First-principles data

Compound & Symmetry & Case & Functional & Remark & Result \\
\hline
Ir(111), with a quarter layer of O in fcc hollows (2×2) & - & F atom (in C4F5; bonded to C; F-C 1.30 Å) of reacted hexafluorobutadiene (split into F (on Ir) and C4F5 (on Ir and O)), coverage 0.98 per nm² & RPBE ΔSCF on r2SCAN+rVV10 geometries & not checked against measurements; other products may be lower & EB(F 1s) plus adsorbate-free surface work function, minus EB of F bonded to C in gaseous C4F6 (F–C 1.31 Å) -2.44 eV \\
Ga-adatom-stabilized clean GaN(0001)-(2×2) surface & - & reaction NH2N(CH3)2(g) → NH2* + N(CH3)2* (dissociative adsorption; NH2 goes to the Ga rest atom and N(CH3)2 to the Ga adatom) at an adatom and the nearest rest atom (bare Ga and bare Ga), 1.05 nm² surface cell & transition-state theory on r2SCAN+rVV10 & this method missed its lab check on barriers & log10 of the rate in s⁻¹ per unoccupied site for gas-phase reactant at 1 Torr crossing the barrier at 1100 °C 4.3; log10 of the rate constant in s⁻¹ from the adsorbed state at 700 °C 9.3; log10 of the rate constant in s⁻¹ from the adsorbed state at 900 °C 10.0; log10 of the rate constant in s⁻¹ from the adsorbed state at 1100 °C 10.5 \\
β-Ga2O3 & - & point defect Os(Ga), charge +2, spin 3/2, on the Ga site with 6 O at a mean 2.00 Å, about Cs symmetry, nucleus: Os with 6 O at 1.92 to 2.00 Å, part of the defect and with the most spin & PBEsol on HSE06 geometries & transition-metal guests' couplings missed their lab check; the orbital term is left out, and may be large; the isotropic part lacks core polarization & Os-189 anisotropic HFCC b (A∥ = a + 2b) 2.37 MHz \\
tetragonal (P42/nmc) HfO2 with Mg on 6.25% of the cation sites and compensating vacancies on 3.12% of the O sites & - & clamped to the polar phase's (111) plane at -2% biaxial strain, in its own lowest orientation, one quasi-random Hf30Mg2O62 cell & r2SCAN+rVV10 & the tetragonal cell is distorted, and is tetragonal only on average & Q_Bader(Mg), mean 1.77 e; Q_Bader(Hf), mean 2.73 e; Q_Bader(O), mean -1.38 e \\
the reaction MoO2I2* → MoOI2* + O* on Mo(110) precovered with 10.7 H per nm² & - & 1.12 nm² cell & rev-vdW-DF2 & this method missed its lab check on clean surfaces' barriers & transition-state energy relative to the gas-phase reactant -4.31 eV; transition-state destabilization relative to the clean surface, both energies referenced to the gas (positive = less stable) 1.55 eV \\
m-HfO2 & - & Si(Hf)-Ca(Hf), charge -1, spin 1/2, about C1 symmetry, nucleus: Hf with 7 O at 2.02 to 2.33 Å, 3.54 Å from the atom with the most spin & hybrid DFT (HSE06) & this charge is never the stable one & spin density integrated over the atom's Voronoi cell -0.001 electrons; integrated d spin density inside the atomic PAW sphere -0.002 electrons \\
gaseous CF2=C=CF2 & - & name: tetrafluoroallene & G0W0@ωB97X-D3(BJ)//ωB97X-D3(BJ) & not checked against measurements & binding energy of occupied level 12, counted from the highest, with levels of like energy grouped 40.5 eV \\
amorphous In-Ga oxide (In:Ga = 2:1) & - & In atom (bonded to 5 O; to 6 O without the defect; 2.54 Å from the defect) at interstitial H (charge +1; as a hydroxyl; nearest metals In at 2.5 Å, Ga at 2.6 Å, In at 2.6 Å, Ga at 2.8 Å and In at 2.8 Å) & LAK on r2SCAN geometries & such values missed their lab check, which had only other elements; a learned potential made the glass & ¹¹⁵In NQCC (C_Q) -198 MHz \\
the reaction 1/2 [ScBr3]2(g) + 5/4 Si2H6(g) → ScSi(s) + 3/2 SiBr2(g) + 15/4 H2(g) & - & - & RPBE//rev-vdW-DF2 & this method missed its lab check, putting depositions too far uphill & ΔE_rxn (electronic) 3.23 eV; reaction free energy at 200 °C with each gas at 1 bar 1.11 eV; reaction free energy at 300 °C with each gas at 1 bar 0.71 eV; reaction free energy at 400 °C with each gas at 1 bar 0.31 eV \\
cubic Pt & #225 & point defect He(i), ground-state site, source gas: He & PBEsol on rescaled r2SCAN geometries & not checked against measurements; run without spin, though r2SCAN would give the crystal moments & solution energy E_sol excluding zero-point energy 5.10 eV; solution energy E_sol with r²SCAN ZPE 5.21 eV \\
θ-Al2O3 & - & Hf(Al)-Ga(Al), most stable geometry for each charge state & hybrid DFT (HSE06) & its two charges lie on unlike sites or axes; it may have changed its form; not checked against measurements & ε(+1/-1) − E_VBM at +2% biaxial (001) strain 5.371 eV \\
substitutional P on the Ti site in amorphous Ti35Al15N50 & - & averaged over sites & DFT (r2SCAN) & not checked against measurements; a learned potential made the glass; some hops don't start from their lowest state; sites were chosen for an easy hop of the host's atom & vacancy-mediated migration barrier into an adjacent Ti vacancy 1.04 eV \\
Ta2N & P-31m & interstitial He, another low site, He next to 4 Ta and 1 N, 1.72 Å from the nearest ideal Ta site & DFT (r2SCAN) & rough, from a coarse k-mesh & relaxation volume 4.6 Å3 \\
BCl adsorbed on Rh(100) & - & - & RPBE//rev-vdW-DF2 & the same calculation in rev-vdW-DF2 missed its lab check & formation energy relative to BH3(g), HCl(g) and H2(g) -2.60 eV \\
amorphous Ga-Zn oxide (Ga:Zn = 5:1) & - & O atom (bonded to 2 Ga and 1 Zn; 3.65 Å from the defect) at an O vacancy (charge +2; the missing O was bonded to 2 Ga and 2 Zn; nearest metals Ga at 2.2 Å, Ga at 2.4 Å, Zn at 2.5 Å, Zn at 2.8 Å and Ga at 3.4 Å) & LAK on r2SCAN geometries & such values missed their lab check; a learned potential made the glass & NQCC C_Q for ¹⁷O 5.00 MHz \\
interstitial O near the interface of amorphous Al2O3 on bixbyite In2O3(001) & - & 0.4 Å into the amorphous Al2O3 from interface 2, bonded to 2 Al + 1 In at charge +2, bonded to 4 Al at charge -2 & hybrid DFT (HSE06) & one site in one model; a metastable level; the defect moves or rebonds away from this site; its depth differs with its charge; this method missed its lab check; includes rebonding & vertical level above valence band of bixbyite In2O3 (charge -2 to -1) 0.59 eV; structural relaxation energy after vertical charging, q = -2 to q = -1 1.74 eV; configuration-coordinate difference ΔQ between the -1 and -2 charge states 13.8 amu^½ Å \\
amorphous-phase InGaZnO4 & - & reaction Zn-O + H2 → Zn-H + H-O of one molecule with one Zn-O bond, at a representative 2.05 Å Zn–O bond, with the attacked Zn coordinated by 5 O, and the leaving O by 2 In and 2 Zn at 94°, 101° and 118° to that bond & r2SCAN on r2SCAN+rVV10 geometries & barely checked against measurements; a learned potential made the glass; probably about 0.2 eV too low, to judge by coupled cluster on molecules; the search is unsure in glasses with a metal; reducing the cations instead may be far more favourable & energy of the transition state with respect to the separated reactants (free molecule and glass) 1.74 eV; reaction barrier measured from the molecule's most stable state beside the bond 0.40 eV \\
RuH2(PF3)4* dissociation to RuH(PF3)4* + H* on CO/Ru(0001) with 5.7 CO species/nm² & - & surface cell area 1.59 nm² & RPBE//rev-vdW-DF2 & - & transition-state energy relative to the gas-phase reactant 2.08 eV \\
amorphous In-Ga oxide (In:Ga = 3:1) & - & O atom (neighbours Ga at 1.97 Å (which has 5 O), Ga at 2.05 Å (6 O), In at 2.33 Å (6 O), In at 2.33 Å (6 O)), defect-free, quenched sample 6 & DFT (r2SCAN) & not checked against measurements; a learned potential made the glass & O 1s BE shift (initial state only) vs. mean O BE of the defect-free film -0.39 eV \\
α-cristobalite SiO2 (101) with silanol number αOH = 4.9 nm⁻² (single silanols) & - & C atom (in C6H20HfLaN3O2; bonded to 3 H, N and La) of the adsorbed product of the step La-O-H* + Hf(NMe2)4 → La-O-Hf(NMe2)3* + HNMe2 (earlier: LaCp3 binds at O-H and loses Cp as CpH, then H2O replaces the grafted group's Cp with OH, releasing CpH (twice)), coverage 0.61 × 10¹⁴ cm⁻² & r2SCAN ΔSCF on r2SCAN+rVV10 geometries & not checked against measurements; the product may have lower forms & initial-state effect on the C 1s CLBE shift, referenced to C bonded to 3 H and N in Hf(NMe2)4 vapor, mean over 8 such atoms 1.43 eV \\
otherwise hydrogen-terminated Si(110) surface & - & reaction SiH3Cl(g) → SiH2Cl* + H* (dissociative adsorption) at two top atoms that face each other across a trough (bare Si and bare Si), 1.25 nm² surface cell & transition-state theory on HSE06-D3(BJ)//r2SCAN+rVV10 & r2SCAN+rVV10 missed its lab check on barriers & log10 of the rate in s⁻¹ per unoccupied site for gas-phase reactant at 1 Torr crossing the barrier at 400 °C 4.0; log10 of the rate in s⁻¹ per unoccupied site for gas-phase reactant at 1 Torr crossing the barrier at 600 °C 3.7; log10 of the rate in s⁻¹ per unoccupied site for gas-phase reactant at 1 Torr crossing the barrier at 800 °C 3.6; log10 of the rate in s⁻¹ per unoccupied site for gas-phase reactant at 1 Torr crossing the barrier at 1000 °C 3.5; log10 of the rate constant in s⁻¹ from the adsorbed state at 400 °C 11.2; log10 of the rate constant in s⁻¹ from the adsorbed state at 600 °C 11.4 \\
amorphous In-Ga-Zn oxide (In:Ga:Zn = 1:3:6) & - & O atom (bonded to 1 In, 1 Ga and 2 Zn; 3.39 Å from the defect) at interstitial H (charge -1; as H on metal; nearest metals Zn at 1.6 Å, Zn at 1.7 Å, Zn at 2.9 Å, Zn at 3.1 Å and Zn at 3.2 Å) & LAK on r2SCAN geometries & such values missed their lab check; a learned potential made the glass; usually not the lowest form at this charge; includes a lasting rearrangement of the glass & NQCC C_Q for ¹⁷O -1.74 MHz \\
amorphous phase of In-Ga-Zn-O with 1:4:1 cation stoichiometry & - & Zn atom (bonded to 4 O; 3.53 Å from the defect) at interstitial H (charge -1; as H on metal; nearest metals Ga at 1.7 Å, Zn at 1.8 Å, Ga at 2.8 Å, Ga at 3.0 Å and Ga at 3.1 Å) & LAK on r2SCAN geometries & such values missed their lab check; a learned potential made the glass; usually not the lowest form at this charge & ⁶⁷Zn quadrupolar coupling constant C_Q -25.1 MHz \\
gaseous ZnEt2(AsH3) & - & name: (arsine)diethylzinc & binary-encounter-Bethe (BEB) theory on G0W0 levels//ωB97X-D3(BJ) & not checked against measurements & kiz (Maxwellian, Te = 2 eV) 6.8e-16 m³/s; kiz (Maxwellian, Te = 3 eV) 5e-15 m³/s; kiz (Maxwellian, Te = 5 eV) 3.1e-14 m³/s; kiz (Maxwellian, Te = 10 eV) 1.5e-13 m³/s \\
amorphous phase of In-Ga-Zn-O with 3:2:1 cation stoichiometry & - & Zn atom (bonded to 5 O; 2.46 Å from the defect) at interstitial H (charge +1; as a hydroxyl; nearest metals Ga at 2.2 Å, Ga at 2.4 Å, Zn at 2.5 Å, In at 3.0 Å and In at 3.0 Å) & DFT (r2SCAN) & such values missed their lab check; a learned potential made the glass & ⁶⁷Zn quadrupolar coupling constant C_Q -11.1 MHz; η (EFG) 0.18 \\
alpha-quartz GeO2 & #152 & Si(Ge)-F(O), charge +1, C1 symmetry, local vibrational mode: the highest of 9 & DFT (r2SCAN) & its lab check passed, but had no case like this; may lie within the host's longitudinal optical band & harmonic frequency ω 1041 cm⁻¹; ω_harm (defect ²⁸Si → ³⁰Si) 1033 cm⁻¹ \\
wurtzite AlN & - & Mg(Al)-Ge(Al), charge -1, spin 1/2, about C1 symmetry, nucleus: N with 3 Al at 1.86 to 1.88 Å and 1 Ge at 1.99 Å, 1.99 Å from the atom with the most spin & hybrid DFT (HSE06) & this charge is never the stable one & ¹⁴N isotropic hyperfine coupling constant 74.5 MHz; ¹⁴N dipolar HFCC A_dip (A∥ = A_iso + 2A_dip) 6.55 MHz; CQ(¹⁴N) 1.25 MHz; quadrupole asymmetry parameter 0.38; spin density integrated over the atom's Voronoi cell 0.148 electrons; PAW-sphere s spin population of the atom 0.024 electrons \\
wurtzite BeO & - & point defect Sc(Be) & DD-RSH-CAM & this method missed its lab check on levels & zero-phonon line (ZPL) for hole capture at q = 0 8.25 eV; reorganization energy for hole capture by the q = 0 defect 1.19 eV; avg. phonon energy (h⁺ capture at q = 0) 106 meV; Huang–Rhys factor (lower bound) for hole capture in the 0 charge state 11.2; classical barrier ΔEb for non-radiative hole capture in the 0 charge state 10.41 eV; photoluminescence peak energy for radiative recombination of a valence-band hole with the defect in charge state 0 7.05 eV \\
β-Si3N4 & P63/m & interstitial H next to interstitial H, net spin 0 μB at charge +2 and 1 μB at charge +1 & hybrid DFT (HSE06) & one charge is never the lowest (negative U); the pair isn't bound at some charges; from an extrapolated curve; such values missed their lab check & E_rel (q = +1, from the q = +2 geometry) 2.13 eV \\
copper (100) surface, bare before adsorption, with 1.0 × 10¹⁴ F atoms/cm² adsorbed & - & 1.01 nm² surface cell & rev-vdW-DF2//r2SCAN+rVV10 & r2SCAN+rVV10 missed its lab check on level shifts & work function Φ 5.06 eV; work-function difference, modified minus unmodified surface 0.30 eV \\
diamond-cubic Ge & Fd-3m & Al on Ge's site next to N on Ge's site, at the measured lattice, charge -1, spin 1/2, about Cs symmetry, nucleus: Ge with 4 Ge at 2.45 Å, 4.05 Å from the atom with the most spin, mean of 2 alike & DD-PBE0 on HSE06 geometries & this charge is never the stable one; the isotropic part lacks core polarization & ⁷³Ge isotropic HF parameter a -13.2 MHz; ⁷³Ge axial hyperfine parameter b (defined by A∥ = a + 2b) -1.78 MHz \\
initially bare TiN(100), after 2.8 exchanges per nm² of N for 3 Cl & - & one impact of a neutral 25 eV Ar atom, incident along the normal, aimed at a point 0.1 Å from the highest Ti atom, on a line that passes 0.10 Å from Ti at the top and 0.09 Å from N 1.9 Å below the top, slab at 0 K, depths below the host's highest atom, negative above it & r2SCAN molecular dynamics & one trajectory, not a mean & projectile kinetic energy Ek at time 48.5 fs 2.58 eV; projectile kinetic energy Ek at time 64.8 fs 3.18 eV; projectile kinetic energy Ek at time 81.5 fs 3.23 eV; projectile kinetic energy Ek at time 98.2 fs 3.20 eV; projectile kinetic energy Ek at time 115.1 fs 3.19 eV; projectile kinetic energy Ek at time 131.9 fs 3.17 eV \\